First-principles data

crystal & space group & system & theory & remark & conduction band minimum below the vacuum level [eV] \\
\hline
monoclinic Sr5Sn2(001) surface & C2/c & 8.4 Å slab & hybrid DFT (HSE06) & doubtful: this k-mesh is coarse for a metal & 2.7 \\
monoclinic IrInO4(001) surface & P2_1/c & 7.8 Å slab & r²SCAN+SOC & - & 5.8 \\
Ag2HfCl6 & P-31m & sheet, 4 layers & r²SCAN+D3(BJ) & - & 4.1 \\
MgSnN2 & Pna21 & (100) surface, 14.8 Å film & DFT (r2SCAN) & - & 4.3 \\
imiterite (Ag2HgS2) & - & (010) surface, 11.8 Å slab & DFT (r2SCAN) & - & 4.6 \\
orthorhombic CrAlSe3 & Cmc2_1 & nanosheet, 2 layers thick & MVS & - & 5.6 \\
Cu2SiSe3 & Cc & (010) surface, 11.6 Å film & hybrid DFT (HSE06) & - & 4.7 \\
monoclinic Cd2HgSeTe2(010) surface & Cm & 4.5 Å slab & DFT-PBEsol & - & 3.6 \\
α-HGaO2(010) surface & - & 7.4 Å slab & HSE12 & - & 3.2 \\
Ag2CdSiS3Se & Cm & (010) surface, 15.7 Å film & hybrid DFT (HSE06) & - & 4.3 \\
rhombohedral ordered Ga0.4Al0.6P(11-20) surface & R3m & 3.9 Å slab & hybrid DFT (HSE06) & - & 3.5 \\
tetragonal Cs2TiClBr5(100) surface & I4mm & 14.9 Å slab & HISS+SOC & - & 4.3 \\
monoclinic TiSn3S2Se6 & Cm & nanosheet, 2 layers thick & MS-B86bl & doubtful & 5.6 \\
rhombohedral barium zirconate(10-10) surface & R-3c & 6.8 Å slab & hybrid DFT (HSE06) & - & 1.2 \\
trigonal LiGaPb2O6(10-10) surface & P-31m & 9.3 Å slab & DFT-PBEsol & - & 5.8 \\
tetragonal MgCu2GeSe4(100) surface & I-42m & 8.6 Å slab & hybrid DFT (HSE06) & - & 4.4 \\